{"formula": "Ti3VO8", "sg": "Cmmm", "case": "Sc substituting for Ti (site 1 of 2), 1 in 6", "xc": "DFT-PBEsol", "substitution energy E_sub [eV]": -0.47}